First-principles data

Li₃PbGaTe₄ (lithium lead gallium telluride) (P4̄3m); PBEsol; formation energy -0.47 eV atom⁻¹
Bi2TaOsO8 (I-4); revPBE; magnetic moment per atom 0.07 μB per atom
MgZnO₂ (magnesium zinc oxide) (P3m1), (0001) in-plane biaxial strain of +2.4%; GLLB-SC; computed bandgap energy 3.82 eV; vs experiment: Mg0.5Zn0.5O (alloy): band gap 4.5 eV (film)
SnSi₂CGe₂ (P3m1); PET-OMat-S (machine-learned potential); Hill shear modulus 32.30 GPa; Young's modulus (Voigt–Reuss–Hill average) 84.70 GPa; C11 110.2 GPa; C12 48.15 GPa; C13 56.55 GPa; C33 135.6 GPa
Bi₂InGaO₆ (bismuth indium gallium oxide) (P6̄m2); PBEsol; volume 14.4 Å3/atom
W₂TeSe₃, isolated sheet; PBE (remark: doubtful); EA 3.68 eV
AlBN₂ (P4̄m2), (001) in-plane biaxial strain of -1.2%; LDA (VWN) (remark: doubtful); hole effective mass (harmonic mean over directions) 0.740 m_e
InGa₂AlO₆ (indium gallium aluminum oxide) (R3), ordered, space group R3, 42% unlike pairs; PBEsol+D3 (remark: doubtful: it includes the strain energy of another functional's geometry); E − E(R3 order, 100% unlike pairs) 0.369 meV/atom
Ni-Cu-Al compound Ni₂CuAl₃ (P4mm), uniaxial strain ∥ [001]: +2.4%, transverse dimensions constant; PW91; density of electronic states g(E) within roughly 0.2 eV on either side of the Fermi level 0.352 states/eV per atom; E_strained − E_unstrained 4.260 meV/atom; tension-positive uniaxial stress 4.360 GPa
Co-Pd-Pt-Ni compound Co₂PdPtNi₂ (P3m1), uniaxial strain ∥ [0001]: +1.6%; r²SCAN+rVV10; density of electronic states g(E) within roughly 0.2 eV on either side of the Fermi level 0.987 states/eV per atom; near-EF spin polarization -70.37 %; largest local spin magnetic moment μ_spin 2.112 Bohr magnetons
Ge₂SiN₄ (Pm); PBE; electron band mass 0.33 m_e
Fe-Ni compound Fe₃Ni (Pm3̄m), in the Fe₃Pt lattice; SevenNet-0 (machine-learned potential); C11 88.44 GPa; C12 88.87 GPa; C44 37.11 GPa